Computed values

compound & symmetry & system & functional & remark & calculated energy band gap [eV] & observed \\
\hline
Al2B2PAs3 & P1 & - & HSE & - & 1.2 & - \\
Co$_{5}$RuGe$_{2}$Si & Amm2, No. 38 & - & r2SCAN+rVV10 & - & 0.0 & - \\
Zn$_{3}$Se$_{2}$Te(100) surface & I$\bar{4}$m2, No. 119 & thickness t = 4.1 Å & GGA-PBEsol & - & 2.1 & - \\
RuCo2Ni & R3m & - & HSE & - & 0.0 & - \\
TiVMo$_{2}$N$_{4}$ (titanium vanadium molybdenum nitride) & P$\bar{6}$m2, No. 187 & (11$\bar{2}$0)-oriented surface, thickness t = 5.6 Å & r²SCAN & - & 0.0 & - \\
orthorhombic YFeO$_{3}$(001) surface & Pnma, No. 62 & thickness t = 10.3 Å & HSE & doubtful: the run may have ended in a false, metastable or unconverged electronic or spin state & 1.8 & bulk YFeO3 (Pnma): band gap = 2.6 eV \\
CsRb$_{2}$Ag$_{3}$As$_{2}$ (cesium rubidium silver arsenide) & R$\bar{3}$m, No. 166 & - & WC & - & 1.2 & - \\
beta-MoB & Cmcm & - & GGA-PBEsol & - & 0.0 & band gap = 0 eV (β, metallic, no gap) \\
Ru-Co compound Ru$_{2}$Co & P$\bar{3}$m1, No. 164 & (0001)-oriented surface, thickness t = 12.6 Å & GGA-PBEsol & - & 0.0 & - \\
HfS$_{2}$ (hafnium sulfide) & R$\bar{3}$m, No. 166 & - & r2SCAN+D3(BJ) & - & 1.3 & HfS2 (phase not stated): band gap = 2.0 eV (bulk) \\
B20 PdGa(001) surface & - & thickness t = 9.8 Å & r2SCAN+D3(BJ)-ATM & - & 0.0 & - \\
Ti$_{3}$Fe$_{5}$RuSi$_{2}$Ge & Cm, No. 8 & - & DD-RSH-CAM & - & 1.7 & - \\
Mg5Se4Te & I-4m2 & - & HSE & - & 2.8 & - \\
ThRhSb (thorium rhodium antimonide) & F$\bar{4}$3m, No. 216 & (110)-oriented surface, thickness t = 9.4 Å & HSEsol & - & 0.7 & - \\
Cs$_{2}$OsCl$_{5}$Br(100) surface & I4mm, No. 107 & thickness t = 14.6 Å & HSE & - & 1.3 & - \\
Cr-Rh compound CrRh$_{2}$ & P6$_{3}$/mmc, No. 194 & (0001)-oriented surface, thickness t = 19.1 Å & HSE & - & 0.0 & - \\